Calculated properties

With r²SCAN+rVV10, we obtain for Li3CmI6 (C2) a Cm local moment mCm of 6.82 μB.
With r²SCAN+rVV10, we obtain for Bi2 Ga1 Y6 (P-62m) a Ga local moment of -0.11 μB.
Calculations on Bi1 Y5 (Cmmm) with DFT (r2SCAN) yield a Bi local moment of -0.04 μB.
Calculations on calcium neptunate (C2/m) with r²SCAN+U yield a Np local moment of 0.98 μB.